First-principles data

Task: estimate the PBEsol result for the band of the symmetric N-H stretch of NH2 bonded to Si (4 modes per cell) on NH2/H-terminated Si(100)-(2×1) (one of each per dimer, all NH2 on the same side of the dimer row) (1.2 nm² cell) (remark: not checked against measurements).
Answer: infrared intensity (per cell, field normal to the surface) 16 km/mol

Task: estimate the PBEsol result for the band of the umbrella of CH3 bonded to N (mixed with the antisymmetric deformation of CH3 bonded to N; 4 modes per cell) at the reacting site before the step O-H* + O-Hf(C5H5)(NMe2)2* → (O)2Hf(C5H5)(NMe2)* + HNMe2 (earlier: HfCp(NMe2)3 binds at O-H and loses NMe2 as HNMe2) on amorphous SiO2 surface model (OH coverage = 4.1 nm⁻²) (1.5 nm² cell) (remark: not checked against measurements; one small patch, and a learned potential made the glass; rough, from few k-points).
Answer: infrared intensity (per cell, summed over both in-plane directions) 27 km/mol